DFT results

RPBE//rev-vdW-DF2 predicts that the decomposition of MoOI4* into MoOI3* and I* over the Mo/Si-terminated (110) facet of MoSi2 in its tetragonal phase (remark: this method puts whole depositions too far uphill) has a reaction energy (each species adsorbed separately) of -0.64 eV.
r2SCAN+rVV10 predicts that the etch step *Ti + *OH + HBr(g) → *Ti-Br + H2O(g) (HBr turning OH into H2O; once the site has reacted with 1 HBr) on bare anatase TiO2(001) (1.28 nm² cell) (remark: not checked against measurements; the surface is metastable, as it has a lower form) has a reaction energy (from the separated reactants to the separated products) of -0.23 eV.
rev-vdW-DF2//r2SCAN+rVV10 gives the etch step (*N)2(*NH)SiF + HF(g) + HF(g) → (*N)(*NH)SiF2 + *NH + HF(g) (HF breaking the Si-N back bond (to *N), with a second HF as the proton's relay) on beta-Si3N4 (0001) surface bearing 6.0 NH2 and 6.0 NH per nm² (1.50 nm² cell) (remark: not checked against measurements) a reaction energy (from the separated reactants to the separated products) of 0.24 eV, a reaction energy (from the separated reactants to the separated products, at the best site found) of -0.18 eV and a reaction energy (from the separated reactants to the adsorbed products, before desorption) of -0.07 eV.
optB88-vdW//rev-vdW-DF2 gives the reaction Al(CH3CH(CH2)CH3)2(iPr-amd)* → Al(CH3CH(CH2)CH3)2* + iPr-amd* on Al/Cu-terminated θ-CuAl2(101) (iPr-amd: N,N'-diisopropylacetamidinate) (remark: this method puts whole depositions too far uphill) a reaction energy (each species adsorbed separately) of -0.09 eV.
optB88-vdW//rev-vdW-DF2 gives the reaction Al(hfac)I2* → Al(hfac)I* + I* on Al/Cu-terminated η2-CuAl(001) (axes b < c < a) (hfac: hexafluoroacetylacetonate) (remark: this method puts whole depositions too far uphill) a reaction energy (each species adsorbed separately) of -0.86 eV.
PBE0-D3(BJ) on r2SCAN+rVV10 geometries gives the reaction Ga-O + HCl → Ga-Cl + H-O of one molecule with one Ga-O bond in a-Ga2O3 (at one 1.84 Å bond picked for a low transition state, with the attacked Ga bonded to 4 O, and the leaving O to 3 Ga at angles of 94° and 118° to the bond) (remark: the same calculation in r2SCAN+rVV10 missed its lab check on reaction energies; a learned potential made the glass; other bonds change too; the search is unsure in glasses with a metal; the molecule splits at another bond first; the attacked bond doesn't fully break) a reaction energy (from the free gas and the empty glass, negative if favourable) of -0.48 eV.
RPBE//rev-vdW-DF2 gives the dissociation of adsorbed SiF2N(CH3)2 into adsorbed SiFN(CH3)2 and F on the Co/Si-terminated CoSi2(110) surface (remark: not checked against measurements; the surface itself rearranges) a reaction energy (each species adsorbed separately) of 0.79 eV.
PBE0-D3(BJ) on r2SCAN+rVV10 geometries predicts that the reaction Si-O + HBr → Si-Br + H-O of one molecule with one Si-O bond in fluorosilicate glass (SiOF) with 7% F (modelled as Si36F8O68) (at one 1.62 Å bond picked as typical, with the attacked Si bonded to 4 O, and the leaving O to 2 Si at an angle of 142° to the bond) (remark: the same calculation in r2SCAN+rVV10 missed its lab check on reaction energies; the glass is a bond-switching model) has a reaction energy (from the free gas and the empty glass, negative if favourable) of 1.21 eV.